At the DFT (r2SCAN) level, the (110) surface of ZnHfN2 (Pna21) (remark: may be polar) shows a surface energy of 1.80 J/m².
At the DFT (r2SCAN) level, the (20-23) surface of W5B4C3 (P-6m2) shows a surface energy of 3.91 J/m².
According to DFT (r2SCAN), AlSi7C7N(21-31) surface (R3m, no. 160) (remark: may be polar) has a surface energy of 3.26 J/m².
According to DFT (r2SCAN), CdGaAlSiAs4(110) surface (P2221, no. 17) has a surface energy of 0.69 J/m².
At the r²SCAN+rVV10 level, the (110) surface of TlBi2SbTe2I6 (C2) shows a surface energy of 0.20 J/m².
At the DFT (r2SCAN) level, the (102) surface of Ca3PtP2 (Pnma) shows a surface energy of 0.86 J/m².
At the DFT (r2SCAN) level, the (001) surface of Sr-La-Mn-Sn compound SrLaMn2Sn2 (P4mm, no. 99) shows a surface energy of 0.45 J/m².
According to DFT (r2SCAN), the (111) surface of Sc-Hf-Pt compound ScHfPt6 (Fm-3m, no. 225) has a surface energy of 2.06 J/m².
According to r²SCAN+rVV10, ordered CsMg0.5Hg0.5Br3(210) surface (Fm-3m, no. 225) has a surface energy of 0.21 J/m².
According to DFT (r2SCAN), the (010) surface of LiTi2N3 (lithium titanium nitride) (Immm, no. 71) has a surface energy of 1.07 J/m².
According to DFT (r2SCAN), the (101) surface of Ca6SiBi2 (P21/c) (remark: perhaps lowered by a distortion) has a surface energy of 0.53 J/m².
At the DFT (r2SCAN) level, the (2-1-12) surface of SrFe4O7 (strontium iron oxide) (P-31c, no. 163) shows a surface energy of 1.15 J/m².
According to DFT (r2SCAN), the (301) surface of KHg2AlTe4 (potassium mercury aluminum telluride) (I222, no. 23) has a surface energy of 0.16 J/m².
At the DFT (r2SCAN) level, CsIn2SbAs(001) surface (I4mm, no. 107) shows a surface energy of 0.18 J/m².
At the DFT (r2SCAN) level, the (011) surface of VMn2Co3Ge3 (vanadium manganese cobalt germanide) (Pnma, no. 62) shows a surface energy of 1.70 J/m².
At the DFT (r2SCAN) level, the (10-11) surface of Ti2NbH7 (titanium niobium hydride) (P-3m1, no. 164) shows a surface energy of 0.79 J/m².
According to DFT (r2SCAN), the (100) surface of Cu2ZnTiTe4 (copper zinc titanium telluride) (P-42m, no. 111) has a surface energy of 0.37 J/m².
According to r²SCAN+rVV10, CdInGaSnN4(100) surface (Pc, no. 7) has a surface energy of 1.78 J/m².
According to DFT (r2SCAN), Ca4LaBiTa2O12(1-10) surface (P1, no. 1) has a surface energy of 1.21 J/m².
At the DFT (r2SCAN) level, Cs5TlSc2(BO3)4(0001) surface (P-3m1, no. 164) (remark: may be polar) shows a surface energy of 0.34 J/m².
At the DFT (r2SCAN) level, the (110) surface of W2MoB6 (tungsten molybdenum boride) (Cmcm, no. 63) shows a surface energy of 3.44 J/m².
At the DFT (r2SCAN) level, the (10-11) surface of InN (indium nitride) (R3m, no. 160) shows a surface energy of 1.77 J/m².
At the DFT (r2SCAN) level, half-Heusler ScNiBi(111) surface (spin-restricted) (remark: may be polar) shows a surface energy of 1.53 J/m².
According to DFT (r2SCAN), the (02-21) surface of RhAlSi6 (rhodium aluminum silicide) (R-3, no. 148) has a surface energy of 1.18 J/m².
According to DFT (r2SCAN), the (10-12) surface of Zr4BeB7 (zirconium beryllium boride) (P6/mmm, no. 191) has a surface energy of 3.43 J/m².
At the DFT (r2SCAN) level, the (001) surface of Nb6IrSi (niobium iridium silicide) (P-4m2, no. 115) shows a surface energy of 2.43 J/m².
According to DFT (r2SCAN), Na12Sr2Ca(CN2)9(11-20) surface (P-3m1, no. 164) has a surface energy of 0.93 J/m².
According to DFT (PBEsol), Ni6Si2B(11-20) surface (P-62m, no. 189) (spin-restricted) has a surface energy of 2.47 J/m².
At the r²SCAN+rVV10 level, the (100) surface of Ho4Sb3 (I-43d) shows a surface energy of 1.22 J/m².
At the r²SCAN+D4 level, the (11-20) surface of W-Mo compound W6Mo (R-3m, no. 166) shows a surface energy of 3.76 J/m².
At the r²SCAN+rVV10 level, ordered Cd0.5Zn0.5Sb2(010) surface (F222, no. 22) shows a surface energy of 0.42 J/m².
According to DFT (r2SCAN), the (11-20) surface of Sc3NiAl3Ge2 (scandium nickel aluminum germanide) (P-62m, no. 189) (spin-restricted) has a surface energy of 1.35 J/m².